When V_O near the orthorhombic Hf0.5Zr0.5O2(100)/amorphous SiO2 interface (3.0 Å from interface 1 in a-SiO2, coordinated by 2 Si) is calculated with HSE (remark: one site in one model; this method missed its lab check; includes rebonding), the ΔQ (+2/0) is 14.4 amu^½ Å.

When a Ni substitutional on Ga in beta-gallium oxide in C2/m (Ga site, CN = 6 (O), d_avg = 2.00 Å, M = 0 μB (q = +1), 1 μB (q = 0)) is calculated with HISS, the ΔQ (+1/0) is 1.94 amu^½ Å and the largest atom displacement on changing charge state, +1/0 is 0.20 angstrom.

We ran HSE on a Pd substitutional on Si in β-silicon nitride (spin state with total moment 2 μB for defect charge 0 and 3 μB for defect charge -1) (remark: the spin is unsure) and found that its ΔQ (0/-1) is 2.06 amu^½ Å and its largest atom displacement on changing charge state, 0/-1 is 0.17 angstrom.

When B on C's site in 4H-SiC in P63mc (on the quasi-cubic site of C, net spin 2 μB at charge +1 and 1 μB at charge 0) is calculated with HSE, the ΔQ (+1/0) is 0.76 amu^½ Å and the largest atom displacement on changing charge state, +1/0 is 0.07 angstrom.